r2SCAN ΔSCF on r2SCAN+rVV10 geometries run on zb-ZnS(110) with one H2S per outermost Zn, 1/3 dissociated into SH + H, C atom (in C6H7N; bonded to H and 2 C; one of 5 alike) of reacted aniline (bonded to the surface, from which H2S came loose), areal coverage of 0.82 per square nanometer (remark: not checked against measurements; the surface is metastable, as it has a lower form; other products may be lower) finished: C 1s BE shift vs. C bound to H and 2 C in aniline vapor, averaged over 5 such atoms = -0.51 eV, initial-state part of the C 1s shift (relative to C bonded to H and 2 C in gaseous aniline, a mean over 5 such atoms) = 0.69 eV, final-state (screening) part of the C 1s shift (relative to C bonded to H and 2 C in gaseous aniline, a mean over 5 such atoms) = -1.20 eV
transition-state theory with Eckart tunneling on ωB97M-V//ωB97X-D3(BJ) run on gas-phase protolytic ligand exchange between In(CH3)3 and CH3C(O)OH forming In(CH3C(O)O)(CH3)2 and CH4 (remark: this method missed its lab check on rates; overstated, as the saddle lies below the reactants) finished: log10 of the per-collision reaction probability at 100 °C in the high-pressure limit = -2.3, log10 of the per-collision reaction probability at 200 °C in the high-pressure limit = -3.1, log10 of the per-collision reaction probability at 300 °C in the high-pressure limit = -3.5, log10 of the per-collision reaction probability at 400 °C in the high-pressure limit = -3.8
DD-PBE0 on HSE06 geometries run on ordered Hf0.5Zr0.5O2 (Pc, monoclinic), H–Ta complex (H_i–Ta_Hf), polar orthorhombic phase, Hf and Zr in alternate (001) planes, charge +1, spin 1/2, about C1 symmetry, nucleus: Zr with 7 O at 2.04 to 2.25 Å, 3.46 Å from the atom with the most spin (remark: hardly checked against measurements for such a metal; this charge is never the stable one; the isotropic part lacks core polarization) finished: anisotropic component (A∥ − A_iso)/2 of the ⁹¹Zr hyperfine tensor = -0.43 MHz
r2SCAN+rVV10//rev-vdW-DF2 run on the reaction SiH3N(CH3)2* → SiH2N(CH3)2* + H* on Si-terminated TaSi2(10-12) precovered with 7.9 CH3 per nm², 1.53 nm² cell (remark: the same calculation in rev-vdW-DF2 missed its lab check on clean surfaces' barriers; the layer has a lower arrangement that the search missed; the surface itself rearranges; it binds differently on the clean surface) finished: ΔETS relative to the clean surface (gas-phase reference for both) = 2.08 eV
RPBE run on Ag at the Σ5 (210)[001] symmetric tilt grain boundary in bcc W, 1.11 at/nm² of solute (remark: the same calculation in r2SCAN missed its lab check) finished: solute segregation energy from its most stable site in bulk W to the most favourable segregation site (negative for exothermic segregation) = -1.40 eV
r2SCAN on r2SCAN+rVV10 geometries run on La2Si2O7 (amorphous), reaction La-O + NH3 → La-NH2 + H-O of one molecule with one La-O bond, for cleavage of one typical La–O bond of length 2.68 Å, La center bound to 7 O, departing O bound to 1 Si and 3 La, angles at O of 88°, 102° and 105° to the bond (remark: barely checked against measurements; a learned potential made the glass; other bonds change too; probably about 0.2 eV too low, to judge by coupled cluster on molecules; the search is unsure in glasses with a metal; a higher saddle may lie on the way) finished: Ea (from the molecule's lowest state next to the bond) = 0.84 eV
r²SCAN run on substitutional Sn on the Ir site in amorphous Ir45Ta55, unweighted average over sites (remark: a learned potential made the glass) finished: Bader charge of Sn = 0.10 e, atomic volume of Sn from Bader analysis = 17.2 Å3, μ(Sn) = 0 μB, nearest-neighbor distance of Sn = 2.62 Å
r²SCAN run on GaAlAs2 (P-4m2) with Zn on 3.12% of the Al sites (3.4×10²⁰ cm⁻³), ordered alloy, periodic array of neutral dopants, at the undoped r2SCAN lattice, no spin-orbit coupling (remark: not checked against measurements) finished: CBM-referenced Gamma-valley energy of the dopant-free host = 0.074 eV, doping-induced shift of the Γ valley relative to the conduction band edge = -0.003 eV, energy of the conduction-band valley at fractional position 0.94 along the Γ→M line relative to the conduction-band minimum, undoped host = 0.304 eV, change upon doping in the energy offset from the CBM of the conduction valley at fractional position 0.94 on the path from Γ to M = 0.009 eV
ωB97M-V//ωB97X-D3(BJ) run on gas-phase abstraction Ir(EtCp)(CO)2 + Cl → Ir(cyclo[C(CHCH3)CHCHCHCH])(CO)2 + HCl (remark: this method missed its lab check on transition metals' reaction enthalpies) finished: molar reaction enthalpy ΔrH at T = 298 K = -58.6 kJ/mol, ΔG_rxn (100 °C, 1 bar) = -72.5 kJ/mol, ΔG_rxn (200 °C, 1 bar) = -76.3 kJ/mol, ΔG_rxn (300 °C, 1 bar) = -80.2 kJ/mol, ΔG_rxn (400 °C, 1 bar) = -84.0 kJ/mol
r2SCAN-D4//ωB97X-D3(BJ) run on gas-phase dissociative ionization e⁻ + V(NtBu)Br3 → VBr3 + NtBu⁺ (rearranged) + 2 e⁻ (remark: not checked against measurements; the double hybrid and the other functionals disagree) finished: reaction threshold energy from thermochemistry at 0 K = 10.14 eV
HSE06 on r2SCAN geometries run on amorphous InGaZnO4 of low density (5.24 g/cm³), Ga atom (bonded to 4 O; to 5 O without the defect; 2.64 Å from the defect) at interstitial H (charge +1; as a hydroxyl; nearest metals Ga at 2.4 Å, Ga at 2.6 Å, In at 2.8 Å, In at 3.1 Å and Zn at 3.3 Å) (remark: such values missed their lab check; a learned potential made the glass; includes a lasting rearrangement of the glass) finished: gallium-71 quadrupolar coupling C_Q = 20.7 MHz
ωB97X-D3(BJ) run on activated complex of the insertion SiH2I2(g) + SiHCl(g) → SiH2ClSiHI2(g), on the singlet potential energy surface finished: magnitude of ν_imag = 318 cm^-1, sum of Hirshfeld charges on the atoms of the first reactant = 0.06 e
r2SCAN+rVV10 + transition-state theory with a kT/h prefactor run on regular Ge–Ge pair bond in the near-interface region of GeO2 on Ge(001), 1.1 Å into the Ge from interface 1, total charge 0, reaction: Ge-Ge + HCl → Ge-Cl + H-Ge (remark: one path at one site in one model; may include a change elsewhere in the stack; an end point may not be fully relaxed; not checked against measurements) finished: log₁₀ of the forward reaction rate (s⁻¹) including zero-point energy at 125 °C = -8.9, log₁₀ of the forward reaction rate (s⁻¹) including zero-point energy at 400 °C = 0.2
r²SCAN run on Pd at the coincidence interface of Mo(110) with Ru(0001), substituting on the most compressed Mo site, one solute atom per 1.05 nm², matched at 15:16 surface cells, rotated by 24.7°, Ru strained by 3% and 0.9% (remark: not checked against measurements; an idealized interface, with no sites tried inside the Ru) finished: solute segregation energy, referenced to a substitutional site in bulk Mo (negative values favour segregation) = -0.32 eV
harmonic transition-state theory on optB88-vdW//rev-vdW-DF2 run on reaction Al(hfac)Cl2* → Al(hfac)Cl* + Cl* on Al/Cu-terminated θ-CuAl2(101), hfac: hexafluoroacetylacetonate (remark: the same calculation in rev-vdW-DF2 missed its lab check on barriers; an earlier saddle may be higher) finished: base-10 logarithm of the per-site reverse rate constant in s⁻¹ at 300 °C and unit coverages = 5.9, log10 of the probability of reaction per surface impingement from the gas at 300 °C = 0.0
PBEsol on rescaled r2SCAN geometries run on zirconium disilicide (ZrSi2) (Cmcm, orthorhombic), freestanding [100]-oriented nanowire, 1.32 nm in diameter,, longitudinal transport at 300 K, one 30-atom Zr10Si20 unit per period (remark: not checked against measurements; partly reconstructed from the ideal cut) finished: ballistic Landauer conductance at μ − EF = -0.2 eV = 4.82 G₀, ballistic Landauer conductance at μ − EF = -0.1 eV = 3.29 G₀, ballistic Landauer conductance at μ − EF = +0.1 eV = 4.92 G₀, ballistic Landauer conductance at μ − EF = +0.2 eV = 5.76 G₀
RPBE on rev-vdW-DF2 geometries run on individual Zr atom on a free-standing 1H-TaS2 monolayer in which O occupies one S site of the upper S plane (remark: not checked against measurements) finished: top-to-bottom penetration barrier (Eb) from the as-landed adsorbed state = 3.09 eV, penetration barrier from below, relative to the landing site = 2.70 eV
r²SCAN run on a-Ga-Zn-O (cation ratio Ga:Zn = 1:1), Zn atom (neighbours O at 1.97, 2.03, 2.04, 2.12 and 2.48 Å; nearest metal Ga at 2.87 Å), defect-free quenched configuration #7 (remark: not checked against measurements; a learned potential made the glass) finished: Zn 1s binding energy shift in the initial-state approximation, relative to the Zn mean in the pristine film = 0.24 eV
HSE06 + one-dimensional multiphonon theory run on beta-Si3N4 (P63/m), C on Si's site next to Ge on Si's site, net spin 1 μB at charge -1 and 0 μB at charge -2 (remark: such values missed their lab check badly, and real capture can be far faster) finished: electron trapping cross-section at room temperature, direct multiphonon mechanism, trap charge -1 before capture = 2.6e-16 cm², electron trapping cross-section at 150 K, direct multiphonon mechanism, trap charge -1 before capture = 3.8e-17 cm², electron trapping cross-section at 450 K, direct multiphonon mechanism, trap charge -1 before capture = 6.3e-16 cm², nonradiative electron capture coefficient at room temperature, direct multiphonon emission, for a center initially in charge state -1 = 3.6e-09 cm³/s, local Arrhenius activation energy of the electron-capture cross-section σn at about 300 K, trap charge -1 before capture = 0.06 eV
GGA-PBEsol run on symmetric Σ5 [001] tilt grain boundary on the (210) plane of CsCl-type NiAl containing Co in place of Ni, 1.36 at/nm² of solute (remark: the solute's site lies off the boundary plane; the functionals differ on the solute's moment) finished: cobalt solute magnetic moment = 0.00 μB
r2SCAN+rVV10 run on arsenic-substituted Al0.75Sc0.25N in the layered hexagonal structure held planar, with 4.17% of anion sites occupied by As, stress-free, Al36Sc12N46As2 SQS supercell, one configuration finished: cell volume per cation = 22.09 Å3, c-to-a ratio = 1.273
LAK on r2SCAN geometries run on a-In-Ga-O (cation ratio In:Ga = 2:1), O atom (of a hydroxyl; neighbours In at 2.11 Å (which has 5 O), Ga at 2.18 Å (5 O), In at 2.29 Å (5 O); H at 0.978 Å; 0.98 Å from the defect) at interstitial H (charge -1; as a hydroxyl; nearest metals Ga at 2.5 Å, In at 2.6 Å, In at 2.7 Å, Ga at 2.8 Å and In at 3.5 Å) (remark: such values missed their lab check; a learned potential made the glass; it may ionize in a larger cell; metals trap two of the electrons, and in HSE06 such forms are almost never as stable as charge +1) finished: C_Q (e²qQ/h) of ¹⁷O = -6.23 MHz, electric field gradient asymmetry parameter = 0.60
GGA-PBEsol run on Au monomer at an A step (square microfacet) on Ti(0001) finished: total-energy difference, adatom at the base of the step minus adatom on the terrace = -0.375 eV
a collision-limit estimate on ωB97M-V//PBE0-D3(BJ) run on the gas-phase reaction LaCp2(tBu) → LaCp2 + tBu (remark: not checked against measurements) finished: common logarithm of an upper bound on the high-pressure-limit rate constant in s⁻¹ at 200 °C = -5.2, common logarithm of an upper bound on the high-pressure-limit rate constant in s⁻¹ at 300 °C = -0.6, common logarithm of an upper bound on the high-pressure-limit rate constant in s⁻¹ at 400 °C = 2.6